Computed values

Calculations on Ga$_{2}$NiLuS$_{5}$ in P3m1 with rev-vdW-DF2 yield a net magnetic moment μ of 0.00 μB/atom.

With r²SCAN+rVV10, we obtain for CuKS in P6$_{3}$/mmc a net magnetic moment μ of 0.00 μB/atom.

Calculations on Mo$_{7}$B$_{2}$ in Cmmm with r2SCAN yield a net magnetic moment μ of 0.00 μB/atom.

With r²SCAN+U, we obtain for the iron molybdenum oxide FeMoO3 in P63/mmc a net magnetic moment μ of 0.00 μB/atom.

Calculations on GaHf$_{2}$N in P6$_{3}$/mmc with r2SCAN yield a net magnetic moment μ of 0.00 μB/atom.

Calculations on CoMoP$_{4}$ in P2$_{1}$2$_{1}$2 with r²SCAN+rVV10 yield a net magnetic moment μ of 0.00 μB/atom.

With r²SCAN+rVV10, we obtain for ScLaSr$_{3}$N$_{4}$ in P-1 a net magnetic moment μ of 0.00 μB/atom.

Calculations on Al$_{4}$RhLaSi$_{2}$ in I4mm with r2SCAN yield a net magnetic moment μ of 0.00 μB/atom.

Calculations on Fe3GaO4F4 in P1 with r²SCAN+U yield a net magnetic moment μ of 0.00 μB/atom.

Calculations on Zn$_{3}$Ag$_{2}$O$_{4}$ in R-3m with r2SCAN yield a net magnetic moment μ of 0.00 μB/atom.

Calculations on Sn$_{2}$Cr$_{6}$YGe$_{4}$ in P6/mmm with PBEsol yield a net magnetic moment μ of 0.00 μB/atom.

With r2SCAN, we obtain for AuK in Fm-3m a net magnetic moment μ of 0.00 μB/atom.

With r²SCAN+rVV10, we obtain for Au$_{2}$CaSrAs$_{2}$ in P-62m a net magnetic moment μ of 0.00 μB/atom.

With r2SCAN, we obtain for Zr$_{16}$N$_{15}$ in Im-3m a net magnetic moment μ of 0.00 μB/atom.

Calculations on Os$_{2}$WHf in Fm-3m with r2SCAN yield a net magnetic moment μ of 0.00 μB/atom.

Calculations on AlAgO$_{2}$ in P4$_{2}$/mcm with r2SCAN yield a net magnetic moment μ of 0.00 μB/atom.

With r2SCAN, we obtain for Ru$_{2}$VB in Cmce (remark: the magnetic order is undecided) a net magnetic moment μ of 0.00 μB/atom.

Calculations on Al$_{3}$Ga$_{3}$Co$_{7}$Mn in R3 with r2SCAN yield a net magnetic moment μ of 0.00 μB/atom.

Calculations on BaFeN in Cmcm with r2SCAN yield a net magnetic moment μ of 0.00 μB/atom.

With r2SCAN, we obtain for TiCaC in P4/nmm a net magnetic moment μ of 0.00 μB/atom.

With r²SCAN+U, we obtain for Fe2O(AsO4) in P2/c a net magnetic moment μ of 0.00 μB/atom.

With r2SCAN, we obtain for In$_{4}$NiC$_{2}$ in Pm a net magnetic moment μ of 0.00 μB/atom.

Calculations on ε-Bi$_{2}$O$_{3}$ with r²SCAN+rVV10 yield a net magnetic moment μ of 0.00 μB/atom.

With r²SCAN+rVV10, we obtain for IrSi2O6 in P-1 a net magnetic moment μ of 0.00 μB/atom.